First-principles data

We ran r2SCAN+D3(BJ) on VPtHfS₆ (space group No. 149) (same cell size and shape as HfZrVS₆) and found that its magnetic moment per atom is 0.11 μB/atom. When MnSe (space group Cmcm) (on the lattice of TiSe) is calculated with r²SCAN, the magnetic moment per atom is 2.40 μB/atom. When Ga₂Rh₄CrCd (space group No. 123) is calculated with DFT-LDA, the magnetic moment per atom is 0.00 μB/atom. When IrFe₅ (space group No. 38) is calculated with r²SCAN (remark: doubtful), the magnetic moment per atom is 2.23 μB/atom. We ran HSE12 on InFe₆Sb (space group No. 123) and found that its magnetic moment per atom is 2.25 μB/atom. When NpSi3 (space group P4/mmm) (+1.6% biaxial strain in the (001) plane) is calculated with PBEsol+SOC, the magnetic moment per atom is 0.00 μB/atom. When Co₃MnTe₂Se₂ (space group No. 35) is calculated with r²SCAN, the magnetic moment per atom is 1.29 μB/atom. When FeMg₆S₆O₂ (space group No. 139) is calculated with r2SCAN+rVV10, the magnetic moment per atom is 0.13 μB/atom.